Computed values

dissociative electron attachment to gas-phase TaF₄(NCO) yielding F⁻ and TaF₃(NCO)
functional: r²SCAN-D4//ωB97X-D3(BJ)
remark: not checked against measurements
0 K thermochemical limit for the reaction: 2.75 eV